DFT results

PtRh₃Sr₂ (space group R3̄m, rhombohedral) | DFT (PBEsol) | ρ(300 K): 32.8 μΩ·cm
W2Nb2Si3Ge (space group Pm) | r2SCAN meta-GGA | ρ(300 K): 31.6 μΩ·cm
Nb3N2 (space group R-3c) | DFT (PBEsol) | ρ(300 K): 40.5 μΩ·cm
CuInSn (space group P4/nmm) | r2SCAN meta-GGA | ρ(300 K): 10.1 μΩ·cm
Cu₂Mg₃ (space group P3̄m1, trigonal) | DFT (PBEsol) | ρ(300 K): 6.9 μΩ·cm
Ca2Au (space group I4/mmm), on the lattice of Ca2Rh | DFT (PBEsol) | ρ(300 K): 10.0 μΩ·cm
MoV5 (space group Cmmm) | DFT (PBEsol) | ρ(300 K): 21.7 μΩ·cm
Nb3Ti2Mo4 (space group P-3m1) | r2SCAN meta-GGA | ρ(300 K): 31.0 μΩ·cm
CuGeNb (space group I4/mmm, tetragonal) | r2SCAN meta-GGA | ρ(300 K): 24.3 μΩ·cm
CaHfTiPt2 (space group I-4m2) | DFT (PBEsol) | ρ(300 K): 24.6 μΩ·cm
AlPt₂Sc (space group P6₃/mmc, hexagonal), on the lattice of ScPt2Sn | r2SCAN meta-GGA | ρ(300 K): 28.5 μΩ·cm
AlPtW₆ (space group Pm3̄, cubic), on the lattice of Nb6PtAl | r2SCAN meta-GGA | ρ(300 K): 67.1 μΩ·cm
Au₂Pt (space group Immm, orthorhombic) | DFT (PBEsol) | ρ(300 K): 2.7 μΩ·cm
Ti6C (space group Cmmm), on the lattice of Ti6O | r2SCAN meta-GGA | ρ(300 K): 64.4 μΩ·cm
Nb2AuC (space group R-3m) | r2SCAN meta-GGA | ρ(300 K): 29.3 μΩ·cm
Ni2GeSi (space group Pmn21) | r2SCAN meta-GGA | ρ(300 K): 10.5 μΩ·cm